{"compound": "Hf1 O12 W4", "space_group": "P-1", "method": "HSE06", "net magnetic moment [μB/atom]": 0.00}
{"compound": "La1 Mn1 Pd6", "space_group": "Fm-3m", "method": "r²SCAN", "net magnetic moment [μB/atom]": 0.00}